Task: estimate the DFT (PBEsol) result for Sc2AlInN4 in Imma, No. 74 (ordered Imma structure with 62% unlike-atom pairs).
Answer: cell volume per atom 11 Å³/atom